solid Y(C12H19N2)(C5H5)2 (C12H19N2 has SMILES CC(C)[N-]C(NC(C)C)=C1C=CC=C1), P21/c molecular crystal with 4 formula units in the primitive unit cell by rev-vdW-DF2 -> average length of the Y–N bonds 2.510 Å, average length of the Y–C bonds 2.744 Å, smallest intermolecular C–H separation 2.58 Å, intermolecular d_min(H···H) 2.23 Å, intermolecular d_min(C···C) 3.58 Å